First-principles data

r2SCAN+rVV10//rev-vdW-DF2 gives the reaction TiHCpCl2* → TiCpCl2* + H* on Al-terminated γ-TiAl(110) (remark: the same calculation in rev-vdW-DF2 missed its lab check; the energy of spin polarization is rev-vdW-DF2's; no saddle was found on the path; the slab's lower magnetic state isn't used) a maximum energy along the proposed reaction path, relative to the adsorbed reactant of 0.01 eV.
RPBE//rev-vdW-DF2 gives decomposition of surface-bound Ru(cyclo-CCHCHCHCHCH) to adsorbed Ru and adsorbed cyclo-CCHCHCHCHCH on ruthenium (10-15) (remark: no saddle, and the path may rise further) a maximum energy along the proposed reaction path, relative to the adsorbed reactant of 0.33 eV.
rev-vdW-DF2 gives splitting of chemisorbed SiH2I into adsorbed SiH2 and an iodine adatom on Si-terminated NiSi2(111) (remark: this method missed its lab check; no saddle, as the path falls straight to the products) a maximum energy along the proposed reaction path, relative to the adsorbed reactant of 0.41 eV.
optB88-vdW//rev-vdW-DF2 gives the dissociation of adsorbed O3 into adsorbed O2 and O on Cl-precovered Rh(111) (4.0 Cl atoms per nm²) (in-plane cell area 1.01 nm²) (remark: the same calculation in rev-vdW-DF2 missed its lab check on clean surfaces' barriers; an adsorbed state may be short-lived; it may split as it lands; a stray imaginary mode, so a lower structure may lie near; no saddle was found on the path) a maximum energy along the proposed reaction path, relative to the adsorbed reactant of 0.09 eV.
rev-vdW-DF2 predicts that WOF3* → WOF2* + F* on the Si-terminated tetragonal WSi2(112) surface (remark: this method missed its lab check; no saddle, as the path falls straight to the products; the top lies below the separated reactants or products) has a maximum energy along the proposed reaction path, relative to the adsorbed reactant of -0.08 eV.
rev-vdW-DF2 predicts that detachment of acac from SiH in SiHOC(CH3)(CHC(CH3)(O))* on Mo(111), with both fragments remaining adsorbed (acac: acetylacetonate) (remark: this method missed its lab check; the barrier may be far too high, as the path may not begin at the reactant's lowest pose; no saddle, as the path falls straight to the products) has a maximum energy along the proposed reaction path, relative to the adsorbed reactant of 0.42 eV.
RPBE//rev-vdW-DF2 gives the reaction Ir(Cp)* → Ir* + (Cp)* on Ir(211) (remark: no saddle, and the path may rise further) a maximum energy along the proposed reaction path, relative to the adsorbed reactant of 0.66 eV.
RPBE//rev-vdW-DF2 gives Al(CH3CH(CH2)CH3)3I* → Al(CH3CH(CH2)CH3)3* + I* on the Al-terminated Al3Ti(110) surface (remark: no saddle was found on the path; the top lies below the separated reactants or products) a maximum energy along the proposed reaction path, relative to the adsorbed reactant of 0.15 eV.
RPBE//rev-vdW-DF2 gives the reaction Ta(HBr)(NH2)Br3* → Ta(NH2)Br3* + HBr* on N-terminated ε-TaN(10-11) (remark: no saddle was found on the path; the top lies below the separated reactants or products) a maximum energy along the proposed reaction path, relative to the adsorbed reactant of -0.24 eV.
rev-vdW-DF2 predicts that splitting of chemisorbed Al(CH3)ClI into adsorbed Al(CH3)I and a chlorine adatom on Al-terminated Al3Ta(110) (remark: this method missed its lab check; no saddle was found on the path; the top lies below the separated reactants or products) has a maximum energy along the proposed reaction path, relative to the adsorbed reactant of 0.36 eV and a barrier along the proposed path, relative to the gas-phase reactant of -1.74 eV.
rev-vdW-DF2 predicts that the reaction Al(CH2CHCH2)(C2H5)* → Al(C2H5)* + CH2CHCH2* on Al/Ni-terminated NiAl(110) (remark: this method missed its lab check; no saddle was found on the path) has a maximum energy along the proposed reaction path, relative to the adsorbed reactant of 0.24 eV.
r2SCAN+rVV10//rev-vdW-DF2 gives the reaction Mo(N(CH3)2)3N* → Mo(N(CH3)2)3* + N* on Mo/N-terminated β-Mo2N(001) (remark: the same calculation in rev-vdW-DF2 missed its lab check; no saddle, as the path falls straight to the products) a maximum energy along the proposed reaction path, relative to the adsorbed reactant of 0.94 eV.
optB88-vdW//rev-vdW-DF2 gives Si3H8_ad → SiH3SiH2SiH2_ad + H_ad on RhSi(011) (MnP-type, Si-terminated, axes b < a < c) (remark: the same calculation in rev-vdW-DF2 missed its lab check; it probably has a faster way to split; no saddle, as the path falls straight to the products; the top lies below the separated reactants or products) a maximum energy along the proposed reaction path, relative to the adsorbed reactant of -0.01 eV and a barrier along the proposed path, relative to the gas-phase reactant of -0.89 eV.
optB88-vdW//rev-vdW-DF2 gives the reaction Al(CH3)3* → Al(CH3)2* + CH3* on Al/Co-terminated CoAl(110) precovered with 14.3 Al per nm² (0.91 nm² cell) (remark: the same calculation in rev-vdW-DF2 missed its lab check on clean surfaces' barriers; an adsorbed state may be short-lived; it may split as it lands; no saddle, as the path falls straight to the products; DFT didn't follow the whole path; the top lies below the separated reactants or products) a maximum energy along the proposed reaction path, relative to the adsorbed reactant of -0.07 eV.
rev-vdW-DF2 predicts that the splitting of adsorbed SiHCl into adsorbed SiCl and one hydrogen adatom on the silicon-terminated (10-11) plane of hexagonal MoSi2 (remark: this method missed its lab check; an earlier saddle may be higher; no saddle was found on the path) has a maximum energy along the proposed reaction path, relative to the adsorbed reactant of 0.06 eV.
optB88-vdW//rev-vdW-DF2 predicts that the reaction CoH(PF3)* → CoH* + PF3* on Co/Si-terminated CoSi(100) (remark: the same calculation in rev-vdW-DF2 missed its lab check; no saddle, as the path falls straight to the products) has a maximum energy along the proposed reaction path, relative to the adsorbed reactant of 0.04 eV.